{"formula": "Bi2Sb2Se3Te3", "sg": "R3m", "case": "+1% uniaxial strain along [1-100]", "xc": "SevenNet-l3i5+D3(BJ) (machine-learned potential)", "strain energy E_s [meV per atom]": 0.335, "stress along the uniaxial loading direction (positive for tension) [GPa]": 0.366}
{"formula": "rutile titanium dioxide", "sg": "P4₂/mnm", "case": "ε_biax = +1% in the (001) plane", "measured": "unstrained TiO2 (rutile, P42/mnm): highest zone-centre phonon = 826 cm⁻¹ (Raman-active B2g mode)", "xc": "r2SCAN+D3(BJ)", "remark": "without LO-TO splitting", "highest-frequency Γ mode without LO–TO splitting [cm-1]": 802}
{"formula": "ordered In₀.₂Ga₀.₈As", "sg": "I4̄", "xc": "revTPSS", "electron effective mass [m_e]": 0.03}
{"formula": "GaBSb₂", "sg": "P3m1", "xc": "SevenNet-0 (machine-learned potential)", "cell volume per atom [A^3/atom]": 23}
{"formula": "ordered In₀.₅Al₀.₅P₀.₅Sb₀.₅", "sg": "R3m", "case": "(0001) in-plane biaxial strain of +2%, no out-of-plane cell relaxation", "xc": "DFT (PBEsol)", "theoretical band gap [eV]": 0.0}
{"formula": "Al₂Re", "sg": "P3̄m1", "xc": "RPBE", "remark": "without LO-TO splitting", "highest-frequency Γ mode without LO–TO splitting [cm-1]": 382}
{"formula": "ordered Cd₀.₂₅Zn₀.₂₅Hg₀.₅Te", "sg": "P4̄2m", "case": "ε_[001] = +2%, uniaxial", "xc": "DFT (PBE)", "theoretical band gap [eV]": 0.0}
{"formula": "ThP₂C", "sg": "R3̄m", "case": "in the ThB₂C lattice", "xc": "DFT (PBEsol)", "lowest zone-center optical phonon frequency (negative if imaginary) [cm-1]": -500.9}